Calculations on Ba_i in amorphous Al2O3 (in charge state +2, mean value across supercells) with r2SCAN meta-GGA (remark: a learned potential made the glass) yield a Bader charge of Ba (at the start of migration) of 1.59 e, a net spin moment (at the start of migration) of 0 μB, a distance from Ba to its nearest atom (at the start of migration) of 2.56 Å and a strain energy of the glass (at the start of migration) of 1.84 eV.
Calculations on an extra Ba atom in organosilicate glass (SiCOH) with CH2 as a quarter of its bridges (charge +2, mean over cells) with r2SCAN meta-GGA (remark: the glass is a bond-switching model) yield a Bader charge of Ba (at the transition state of migration) of 1.70 e, a net spin moment (at the transition state of migration) of 0 μB, a distance from Ba to its nearest atom (at the transition state of migration) of 2.57 Å and a strain energy of the glass (at the transition state of migration) of 1.49 eV.